Computed values

formula & space group & theory & result & experiment \\
\hline
Hg2 Se2 Te3 Zn3 & R3m, no. 160 & r2SCAN meta-GGA & density 6.553 g/cm³; mean distance to the nearest neighbour 2.592 Å; lattice constant a 4.330 Å; lattice constant c 53.27 Å; mean distance from the Hg site to its 4 nearest neighbours 2.749 Å & - \\
Ir1 Ta2 W2 & I4/mmm, no. 139 & r2SCAN meta-GGA & density 18.68 g/cm³; mean distance to the nearest neighbour 2.756 Å; lattice constant a 3.230 Å; lattice constant c 15.71 Å; mean distance from the Ir site to its 8 nearest neighbours 2.761 Å & - \\
AgBS2 & I-42d & HSE06 hybrid DFT & density 4.708 g/cm³; mean distance to the nearest neighbour 2.099 Å; lattice constant a 5.492 Å; lattice constant c 8.548 Å; mean distance from Ag to its 4 nearest neighbours 2.557 Å & - \\
Cs1 F4 Mg1 Rb1 & I4mm, no. 107 & r2SCAN meta-GGA & density 4.335 g/cm³; mean distance to the nearest neighbour 2.264 Å; lattice constant a 4.117 Å; lattice constant c 14.40 Å; mean distance from the Cs site to its 9 nearest neighbours 2.992 Å & - \\
Cu1 O3 Pt1 & R3̄, no. 148 & r2SCAN meta-GGA & density 9.531 g/cm³; mean distance to the nearest neighbour 1.983 Å; lattice constant a 5.215 Å; lattice constant c 13.61 Å; mean distance from the Cu site to its 6 nearest neighbours 2.137 Å & - \\
Al1 Ga2 P1 Sb2 & Imm2, no. 44 & r2SCAN meta-GGA & density 4.714 g/cm³; mean distance to the nearest neighbour 2.532 Å; lattice constant a 4.181 Å; lattice constant b 4.189 Å; lattice constant c 17.73 Å; mean distance from the Sb site to its 4 nearest neighbours 2.622 Å & - \\
Cd2Zn2STe3 & P3m1 & HSE06 hybrid DFT & density 5.379 g/cm³; mean distance to the nearest neighbour 2.646 Å; lattice constant a 4.360 Å; lattice constant c 14.45 Å; mean distance from the Zn site to its 4 nearest neighbours 2.632 Å & - \\
Cl6 Cu1 Li1 Sr1 & P312, no. 149 & r2SCAN meta-GGA & density 2.845 g/cm³; mean distance to the nearest neighbour 2.436 Å; lattice constant a 6.336 Å; lattice constant c 6.227 Å; mean distance from Cl to its 2 nearest neighbours 2.432 Å & - \\
As4 Nb3 O4 Ta1 & Cm, no. 8 & r2SCAN meta-GGA & density 5.664 g/cm³; mean distance to the nearest neighbour 2.073 Å; lattice constant a 18.33 Å; lattice constant b 3.863 Å; lattice constant c 7.232 Å; β of the conventional cell 109.5 ° & - \\
Ca1 Li4 P2 & R3̄m, no. 166 & DFT (PBEsol) & density 1.904 g/cm³; mean distance to the nearest neighbour 2.545 Å; lattice constant a 4.193 Å; lattice constant c 22.31 Å; mean distance from the P site to its 10 nearest neighbours 2.706 Å & - \\
Al1 In3 & Cmmm, no. 65 & r2SCAN meta-GGA & density 6.433 g/cm³; mean distance to the nearest neighbour 3.206 Å; lattice constant a 6.644 Å; lattice constant b 8.780 Å; lattice constant c 3.288 Å; mean distance from the In site to its 12 nearest neighbours 3.239 Å & - \\
niobium(IV) fluoride (NbF₄) & I4/mmm, no. 139 & r2SCAN+rVV10 & density 4.350 g/cm³; mean distance to the nearest neighbour 1.939 Å; lattice constant a 4.068 Å; lattice constant c 7.794 Å; mean distance from the Nb site to its 6 nearest neighbours 1.981 Å & density 4.01 g/cm³ (powder, directly observed density), a = 4.081 Å (SnF4 type) \\